DFT results

When C substituting for Ge in Ag2CdGeS4 (space group Pmn21) (1 in 4) is calculated with DFT-HSE06, the theoretical largest energy gap near the Fermi level is 1.768 eV and the theoretical ε(lowest unoccupied) − ε(highest occupied) is 1.768 eV. When undoped Ag2CdGeS4 (orthorhombic, Pna2_1, Pna21) is measured, the band gap is 2.32 eV.
We ran r2SCAN+rVV10 on the (010) surface of Mn2GeO4 (space group Pbam) (13.9 Å film) (remark: not the ground state) and found that its surface energy γ is 1.41 J m⁻².
When a (112̄0)-oriented surface of TiCu₂Al₄ (space group R3m) (4.2 Å thick layer) is calculated with r2SCAN+rVV10, the electron work function is 4.21 eV.
We ran DFT-r2SCAN on Ge substituting for P in LiNiPO4 (space group Cmcm) (1 in 6) and found that its largest atomic spin magnetic moment is 1.796 μB.